Calculated properties

Within r²SCAN, Ge on V's site in VSi2 (P6222) (remark: not checked against measurements) is found to have an E<sub>f</sub> − E<sub>f</sub>,min for Ge sites, V-rich limit bounded by zero native defect formation energy of 5.63 eV, an E<sub>f</sub> − E<sub>f</sub>,min for Ge sites, Si-rich limit bounded by zero native defect formation energy of 0.37 eV and a ΔE<sub>f</sub> relative to the most stable Ge site (midpoint chemical potentials) of 3.00 eV.